Calculated properties

Y2ScAlN4 in #160, neutral Sc monovacancy, simulation box of 32 atoms by r²SCAN -> net spin magnetization integrated over the cell 2.969 μ_B, highest spin magnetic moment among all atomic sites 0.313 μ_B
GeSiO4 in #65, Cl dopant on an O site (next to 1 Ge and 2 Si), substitution level 1/16 by GGA-PBEsol (remark: doubtful: the moment doesn't fit the electron count, so bands are partly filled on this k-mesh) -> net spin magnetization integrated over the cell 0.526 μ_B, highest spin magnetic moment among all atomic sites 0.145 μ_B
GaAl3N4 in P-43m, C substituting for N, 25% C by mBJ -> net spin magnetization integrated over the cell 1 μ_B, highest spin magnetic moment among all atomic sites 0.340 μ_B
In3GaAl2As6 in P3m1, neutral Ga-on-As antisite (site 2 of 6), 36-atom cell by GGA-PBEsol (remark: doubtful) -> net spin magnetization integrated over the cell 0.222 μ_B, highest spin magnetic moment among all atomic sites 0.021 μ_B
SiO2 in #1, neutral Si monovacancy (site 3 of 4), simulation box of 24 atoms by GGA-PBEsol -> net spin magnetization integrated over the cell 2 μ_B, highest spin magnetic moment among all atomic sites 0.609 μ_B
Ga4AlPAs4 in #1, neutral As monovacancy (site 3 of 4), simulation box of 30 atoms by GGA-PBE (remark: doubtful) -> net spin magnetization integrated over the cell 0.108 μ_B, highest spin magnetic moment among all atomic sites 0.017 μ_B
ScBi2AlO6 in R-3, Pb substituting for Bi, 1 in 8 by GGA-PBEsol -> net spin magnetization integrated over the cell 0.922 μ_B, highest spin magnetic moment among all atomic sites 0.167 μ_B
calcite-type ZnCO3, Au dopant on a Zn site, substitution level 1/6 by PBE+D3(BJ) -> net spin magnetization integrated over the cell 1 μ_B, highest spin magnetic moment among all atomic sites 0.498 μ_B
MgAl2S2Se2 in #166, I dopant on a Se site, doped with 12.5% iodine, biaxially strained by -2.4% in the ordered crystal's own (0001) plane by HSE (remark: doubtful) -> net spin magnetization integrated over the cell 0.500 μ_B, highest spin magnetic moment among all atomic sites 0.028 μ_B
GaAl5N6 in Cm, C substituting for N (site 1 of 6), 8.33% C by LDA -> net spin magnetization integrated over the cell 1 μ_B, highest spin magnetic moment among all atomic sites 0.538 μ_B
PbI2, Tl dopant on a Pb site in a sheet, substitution level 1/12 by GGA-PBEsol -> net spin magnetization integrated over the cell 1 μ_B, highest spin magnetic moment among all atomic sites 0.214 μ_B
In2Ga2AlP5 in #8, neutral Li in an interstitial position, simulation box of 30 atoms by PBE+D3(BJ) (remark: doubtful) -> net spin magnetization integrated over the cell 0.000 μ_B, highest spin magnetic moment among all atomic sites 0.000 μ_B
Mg3ZnO4 in #221, neutral Zn monovacancy, simulation box of 32 atoms by r2SCAN+D3(BJ) -> net spin magnetization integrated over the cell 2 μ_B, highest spin magnetic moment among all atomic sites 0.138 μ_B
YScAlN3 in #1, neutral Y monovacancy (site 2 of 2), simulation box of 24 atoms by LDA (remark: doubtful: the moment doesn't fit the electron count, so bands are partly filled on this k-mesh) -> net spin magnetization integrated over the cell 1.71 μ_B, highest spin magnetic moment among all atomic sites 0.360 μ_B
BAs, Si dopant on a B site in a sheet, substitution level 1/16 by GGA-PBEsol -> net spin magnetization integrated over the cell 1 μ_B, highest spin magnetic moment among all atomic sites 0.437 μ_B
Fe2O3 in #167, Pb dopant on a Fe site, substitution level 1/16 by HSE -> net spin magnetization integrated over the cell 26 μ_B, highest spin magnetic moment among all atomic sites 3.853 μ_B
LuFe2 in #227, Zn dopant on a Fe site, substitution level 1/16 by GGA-PBEsol (remark: doubtful) -> net spin magnetization integrated over the cell 22.26 μ_B
zinc-blende GeC in F-43m, B substituting for C, 1 in 16 by PBE+D3 (remark: doubtful) -> net spin magnetization integrated over the cell 0.341 μ_B, highest spin magnetic moment among all atomic sites 0.037 μ_B
hexagonal La2O2S in P-3m1, neutral La vacancy, 30-atom cell by PBE+D3 (remark: doubtful) -> net spin magnetization integrated over the cell 0.176 μ_B, highest spin magnetic moment among all atomic sites 0.164 μ_B
perovskite KMgF3 in Pm-3m, neutral F vacancy, 40-atom cell by mBJ -> net spin magnetization integrated over the cell 1 μ_B, highest spin magnetic moment among all atomic sites 0.033 μ_B
Ba2CaWO6 in #87, K dopant on a Ba site, substitution level 1/6 by PW91 -> net spin magnetization integrated over the cell 0.968 μ_B, highest spin magnetic moment among all atomic sites 0.096 μ_B
BiSbSeTe2, Ti dopant on a Bi site in a sheet, substitution level 1/4 by LDA (remark: doubtful: the moment doesn't fit the electron count, so bands are partly filled on this k-mesh) -> net spin magnetization integrated over the cell 0.778 μ_B, highest spin magnetic moment among all atomic sites 0.490 μ_B
InCrO2Cl2 in #25, Zn dopant on a Cr site, substitution level 1/4 by LDA -> net spin magnetization integrated over the cell 8 μ_B, highest spin magnetic moment among all atomic sites 2.842 μ_B
KHgAs in #194, Ga dopant on a Hg site, substitution level 1/8 by r2SCAN+D3(BJ) (remark: doubtful: the moment doesn't fit the electron count, so bands are partly filled on this k-mesh) -> net spin magnetization integrated over the cell 0.556 μ_B, highest spin magnetic moment among all atomic sites 0.051 μ_B